DFT results

Q: What does transition-state theory on r2SCAN+rVV10 give for the reaction Si-O + CH3OH → Si-OCH3 + H-O of one molecule with one Si-O bond in a-HfSiO4 (Si–O scission at a site chosen as representative, 1.63 Å bond, target Si bound to 4 O, leaving-group O shared by 1 Si and 1 Hf with a bridging angle of 137°) (remark: not checked against measurements; a learned potential made the glass; other bonds change too; the search is unsure in glasses with a metal; the highest of 2 saddles; the attacked bond doesn't fully break; a higher saddle may lie on the way; no tunnelling or back reaction)?
A: The lg r at 400 °C (reaction frequency r per bond in s⁻¹, gas uptake equilibrated at 1 bar) is -13.3 and the lg r at 900 °C (reaction frequency r per bond in s⁻¹, gas uptake equilibrated at 1 bar) is -6.6.